crystal; case; functional; remark; result
the gas-phase reaction AlH2(MeCp) → AlH2 + MeCp; -; a collision-limit estimate on PBE0-D3(BJ) with Lindemann falloff; not checked against measurements; log10(k_max / s⁻¹) at 300 °C in 100 Pa N2, with k_max an upper bound on the rate constant -10.6
Sr-substituted polar orthorhombic ZrO2 with Sr on 6.25% of cation sites and 3.12% of the O sites vacant to compensate it; (001) film, 0% epitaxial strain, one Zr30Sr2O62 SQS supercell; DFT (PBEsol); not checked against measurements; "mean static dielectric constant at fixed strain 26.8; out-of-plane static dielectric constant at fixed strain 29.6; average ion-clamped dielectric constant ε_∞ 5.36; ε_a at fixed strain (static, long axis) 23.4; static dielectric constant along b at fixed strain 27.5; ε_cc(0) at fixed strain, c being the polar axis 29.6"
bare Mo(110); C atom (bonded to 2 F and C, and to Mo of the surface) of intact adsorbed hexafluorobutadiene, coverage 0.89 per nm²; PBEsol ΔSCF on r2SCAN+rVV10 geometries; "not checked against measurements; at best metastable, as a reacted form is lower"; C 1s core-level shift relative to C bonded to 2 F and one C in gas-phase C4F6 after adding the work function of the adsorbate-free surface -3.64 eV
O vacancy in a TiN(111)/orthorhombic Hf0.5Zr0.5O2/TiN(111) stack with 5.6 extra O atoms per nm²; in Hf0.5Zr0.5O2 (orthorhombic), d = 4.1 Å from the outer electrode plane at interface 1, bonded neighbors 2 Hf + 2 Zr, 6.3x10^13 cm^-2; r2SCAN meta-GGA; one site in one model; "number of electrons donated to the metal gate by the defect, Bader partitioning -0.46; shortest distance across the vacancy, Hf-Hf 3.26 angstrom"